Calculated properties

| Compound | System | Method | Remark | Result |
|---|---|---|---|---|
| 4H-SiC | Ag incorporated on the Si sublattice (Ag_Si), hexagonal Si position in the 4H lattice, charge q = -1, 2 unpaired e⁻, free-carrier scattering omitted, defects at 1E20/cm3, directional avg. | HSE06 (partly with r²SCAN force constants) + T-matrix and Boltzmann transport | the same calculation in r2SCAN missed its lab check on dopants that give free carriers; the defect's scattering is probably a little low; leaves out scattering by the defect's spin or reorientation; may not be converged in the phonon mesh; rough, as its electronic state depends on the k-points; the force constants are rough | lattice thermal conductivity at 300 K with a boundary scattering length of 20 nm 22.0 W/m·K; lattice thermal conductivity at 300 K with a boundary scattering length of 100 nm 39.9 W/m·K; lattice thermal conductivity at 300 K with a boundary scattering length of 1000 nm 57.9 W/m·K |
| c-In₂O₃ | Y incorporated on the In sublattice (Y_In), In(C2) site, q = +2, without phonon-carrier scattering, n_def = 1e20 cm⁻³ | PBEsol (partly with r²SCAN force constants) + T-matrix and Boltzmann transport | the same calculation in r2SCAN missed its lab check on dopants that give free carriers | phonon thermal conductivity at 300 K with the defect's mass mismatch but unchanged force constants 12.7 W/m·K |